| Crystal | Symmetry | Functional | Shear modulus of elasticity [GPa] | Tensile modulus [GPa] |
|---|---|---|---|---|
| KZn4As2P | R-3m | r2SCAN+rVV10 | 32 | 80 |
| YFe2Al | R-3m | r²SCAN | 51 | 130 |